First-principles data

Formula; System; Method; Remark; Result
the reaction HCl* → Cl* + H* on Si-terminated IrSi(011) (axes b < a < c) precovered with 10.2 P per nm²; 1.57 nm² cell; harmonic transition-state theory on r2SCAN+rVV10//rev-vdW-DF2; "the same calculation in rev-vdW-DF2 missed its lab check on clean surfaces' barriers; the surface itself rearranges; the layer rearranges into a higher form than its reference, and a lower one may exist; an adsorbed state may be short-lived"; log10 of the backward rate constant in s⁻¹ (300 °C, per site at unit coverages) 6.7
reaction AlH(CH3)2* → AlH(CH3)* + CH3* on Al/Sc-terminated Al3Sc(111) precovered with 2.5 (MeCp) per nm²; 2.03 nm² cell; harmonic transition-state theory on r2SCAN+rVV10//rev-vdW-DF2; "the same calculation in rev-vdW-DF2 missed its lab check on clean surfaces' barriers; the surface itself rearranges; may include a further rebuilding of the surface"; "log10 of the backward rate constant in s⁻¹ (300 °C, per site at unit coverages) 6.8; log10 of the reaction probability per collision from the gas (300 °C, if the layer doesn't block it) -0.1"
the reaction CHNH* → CNH* + H* on Si/Ti-terminated Ti5Si3(0001); -; harmonic transition-state theory on rev-vdW-DF2; "this method missed its lab check on barriers; the program warned about an electronic state; an adsorbed atom has sunk below the surface; the barrier may be too low, as DFT didn't follow the whole path"; log10 of the backward rate constant in s⁻¹ (300 °C, per site at unit coverages) -4.3
splitting of surface-bound SiHCl2 into surface-bound SiCl2 and one hydrogen adatom on the molybdenum/silicon-terminated (110) face of tetragonal MoSi2; -; harmonic transition-state theory on r2SCAN+rVV10//rev-vdW-DF2; the same calculation in rev-vdW-DF2 missed its lab check on barriers; log10 of the backward rate constant in s⁻¹ (300 °C, per site at unit coverages) 10.2
Ta(CH3)3(NH2)Cl2* dissociation into Ta(CH3)3Cl2* + NH2* on the nitrogen-terminated (10-11) surface of ε-TaN; -; harmonic transition-state theory on RPBE//rev-vdW-DF2; the barrier may be too low, as DFT didn't follow the whole path; log10 of the backward rate constant in s⁻¹ (300 °C, per site at unit coverages) -3.0
breakup of surface-bound CCO into adsorbed CO and a C adatom on the (321) face of molybdenum already carrying 18.9 oxygen atoms per square nanometer; 1.11 nm² cell; harmonic transition-state theory on optB88-vdW//rev-vdW-DF2; "the same calculation in rev-vdW-DF2 missed its lab check on clean surfaces' barriers; the surface itself rearranges; the layer rearranges into a higher form than its reference, and a lower one may exist; an adsorbed state may be short-lived; the layer has a lower arrangement that the search missed; counts from the reactant's rearranged layer; may include a further rebuilding of the surface"; log10 of the backward rate constant in s⁻¹ (300 °C, per site at unit coverages) -21.8
the reaction H2O* → OH* + H* on Ir(211) precovered with 1.6 acac per nm²; 1.82 nm² cell, acac: acetylacetonate; harmonic transition-state theory on r2SCAN+rVV10//rev-vdW-DF2; "the same calculation in rev-vdW-DF2 missed its lab check on clean surfaces' barriers; the layer has a lower arrangement that the search missed; counts from the reactant's rearranged layer; the top may be too high, as its layer is in a higher form than the reactant's; the search may have missed a lower arrangement of the layer"; log10 of the backward rate constant in s⁻¹ (300 °C, per site at unit coverages) 1.2
Al(CH3)3* dissociation into Al(CH3)2* and CH3* on Rh(100); -; harmonic transition-state theory on optB88-vdW//rev-vdW-DF2; "the same calculation in rev-vdW-DF2 missed its lab check on barriers; it probably has a faster way to split"; "log10 of the backward rate constant in s⁻¹ (300 °C, per site at unit coverages) 9.7; log10 of the reaction probability per collision from the gas (300 °C) 0.0"
reaction Ru(Me-amd)* → Ru* + Me-amd* on Ru(10-15) precovered with 13.3 O per nm²; 1.35 nm² cell, Me-amd: N,N'-dimethylacetamidinate; harmonic transition-state theory on r2SCAN+rVV10//rev-vdW-DF2; "the same calculation in rev-vdW-DF2 missed its lab check on clean surfaces' barriers; the layer rearranges into a higher form than its reference, and a lower one may exist; the search may have missed a lower arrangement of the layer; no saddle, and the path may rise further; may be too fast, as any rise to the separated fragments isn't counted"; log10 of the backward rate constant in s⁻¹ (300 °C, per site at unit coverages) 12.8
reaction Ti(N(CH3)2)3(Cp)* → Ti(N(CH3)2)2(Cp)* + N(CH3)2* on Si/Ti-terminated C54-TiSi2(131) (axes a < b < c); -; harmonic transition-state theory on optB88-vdW//rev-vdW-DF2; the same calculation in rev-vdW-DF2 missed its lab check on barriers; "log10 of the backward rate constant in s⁻¹ (300 °C, per site at unit coverages) -12.7; log10 of the reaction probability per collision from the gas (300 °C) 0.0"
the reaction Si2H6* → SiH3SiH2* + H* on Si-terminated CoSi2(111) precovered with 3.6 CO per nm²; 1.12 nm² cell; harmonic transition-state theory on rev-vdW-DF2; "this method missed its lab check on clean surfaces' barriers; an adsorbed state may be short-lived"; log10 of the backward rate constant in s⁻¹ (300 °C, per site at unit coverages) 3.5
reaction Hf(cyclo[C(CH2)CHCHCHCH])(CH3O)(MeCp)(CH3)* → Hf(CH3O)(MeCp)(CH3)* + cyclo[C(CH2)CHCHCHCH]* on Hf/N-terminated HfN(100); -; harmonic transition-state theory on rev-vdW-DF2; "this method missed its lab check on barriers; the saddle has no imaginary mode on a rigid slab"; log10 of the backward rate constant in s⁻¹ (300 °C, per site at unit coverages) 6.4
AlH2(acac)* → AlH2* + acac* on the Al-terminated NiAl(100) surface; acac: acetylacetonate; harmonic transition-state theory on r2SCAN+rVV10//rev-vdW-DF2; the same calculation in rev-vdW-DF2 missed its lab check on barriers; "log10 of the backward rate constant in s⁻¹ (300 °C, per site at unit coverages) 6.7; log10 of the reaction probability per collision from the gas (300 °C) 0.0"
the reaction SiH3SiH2SiH2* → SiH3SiH2* + SiH2* on Ni/Si-terminated NiSi(010) (axes b < a < c); -; harmonic transition-state theory on rev-vdW-DF2; "this method missed its lab check on barriers; the barrier may be far too high, as the path may not begin at the reactant's lowest pose"; log10 of the backward rate constant in s⁻¹ (300 °C, per site at unit coverages) 1.6
the reaction SiH4* → SiH3* + H* on Si-terminated PtSi(011) (axes b < a < c) precovered with 17.7 Pt per nm²; 1.58 nm² cell; harmonic transition-state theory on rev-vdW-DF2; "this method missed its lab check on clean surfaces' barriers; a bond is so stretched that an adsorbate may be little more than its pieces; the saddle has no imaginary mode on a rigid slab"; log10 of the backward rate constant in s⁻¹ (300 °C, per site at unit coverages) -3.8
reaction Ti(NH2)CpCl3* → Ti(HCl)Cp(NH)Cl2* on N/Ti-terminated TiN(100); -; harmonic transition-state theory on RPBE//rev-vdW-DF2; "a bond is so stretched that an adsorbate may be little more than its pieces; no saddle, and the path may rise further"; log10 of the backward rate constant in s⁻¹ (300 °C) 10.5
Si3H8* → SiH3SiH2* + SiH3* on tetragonal WSi2(112) (Si-terminated) with 4.8 CH3/nm² preadsorbed; 1.24 nm² cell; harmonic transition-state theory on RPBE//rev-vdW-DF2; "the layer rearranges into a higher form than its reference, and a lower one may exist; the barrier may be too high, as the path starts above the reactants' lowest state; DFT didn't follow the whole path"; log10 of the backward rate constant in s⁻¹ (300 °C, per site at unit coverages) 6.9
the reaction Si2H6* + F* → SiH3SiH2* + HF* on Ru/Si-terminated CsCl-type RuSi(110) precovered with 12.3 F per nm²; 0.97 nm² cell; harmonic transition-state theory on RPBE//rev-vdW-DF2; "the surface itself rearranges; the layer rearranges into a lower form than its reference; a pose with a barely broken bond is lower; an adsorbate has partly split; an adsorbed state may be short-lived; the layer has a lower arrangement that the search missed; may include a further rebuilding of the surface; only an estimate, as no saddle converged"; log10 of the backward rate constant in s⁻¹ (300 °C, per site at unit coverages) 5.7
reaction Ni(tmeda)(C2H5)Cl* → Ni(tmeda)Cl* + C2H5* on Al-terminated Ni2Al3(10-11); tmeda: tetramethylethylenediamine; harmonic transition-state theory on rev-vdW-DF2; this method missed its lab check on barriers; log10 of the backward rate constant in s⁻¹ (300 °C, per site at unit coverages) -3.9